{"compound": "InSnCl3", "space_group": "Cmc2_1, no. 36", "method": "r2SCAN+rVV10", "calculated Kane energy parameter of the lowest vertical band-to-band transition [eV]": 1.37}
{"compound": "Na3AlP2", "space_group": "Ibam, no. 72", "method": "r2SCAN+rVV10", "calculated Kane energy parameter of the lowest vertical band-to-band transition [eV]": 1.47, "calculated optical absorption edge minus bandgap [eV]": 0.42}
{"compound": "Hf2ON2", "space_group": "Ibca, no. 73", "method": "r2SCAN meta-GGA", "calculated Kane energy parameter of the lowest vertical band-to-band transition [eV]": 0.00}
{"compound": "Na4TiS4", "space_group": "Pnma", "method": "r2SCAN+rVV10", "calculated Kane energy parameter of the lowest vertical band-to-band transition [eV]": 0.12}
{"compound": "LuCdCI", "space_group": "P-3m1", "method": "r2SCAN+D4", "calculated Kane energy parameter of the lowest vertical band-to-band transition [eV]": 0.97, "calculated optical absorption edge minus bandgap [eV]": 0.31}
{"compound": "K2SrZn2O4", "space_group": "C2/m, no. 12", "method": "r2SCAN meta-GGA", "calculated Kane energy parameter of the lowest vertical band-to-band transition [eV]": 0.85}
{"compound": "Ba3Sc2O5Te", "space_group": "P4/mmm", "method": "r2SCAN meta-GGA", "calculated Kane energy parameter of the lowest vertical band-to-band transition [eV]": 0.27}
{"compound": "Be10P2Se7", "space_group": "P3m1, no. 156", "method": "r2SCAN+rVV10", "calculated Kane energy parameter of the lowest vertical band-to-band transition [eV]": 0.01}